First-principles data

| formula | system | functional | remark | gas-phase electronic part of the Gibbs energy barrier at 25 °C [kJ/mol] | continuum solvation part of the Gibbs energy barrier at 25 °C [kJ/mol] | zero-point part of the Gibbs energy barrier at 25 °C [kJ/mol] | thermal enthalpy part of the Gibbs energy barrier at 25 °C [kJ/mol] | entropic (-TΔS) part of the Gibbs energy barrier at 25 °C [kJ/mol] |
|---|---|---|---|---|---|---|---|---|
| aqueous cleavage of the Ti-N bond of Ti(OOH)(OH)2-NHTi(OH)3 (a cluster model of titanium nitride in peroxide) by HF2⁻ | with 3 extra explicit water molecules and 1 M etchant, route where the new group first attaches to the metal | ωB97M-V/SMD//B3LYP-D4 | this method missed its lab check; the metal has fewer neighbors than in many solids, so may react far more easily than its film; the metal may hold too few waters; ωB97M-V's barriers on metals are below measured ones; forms with a further bridge, which can be much lower, were left out | 2.2 | 33.9 | -10.3 | 1.9 | -4.2 |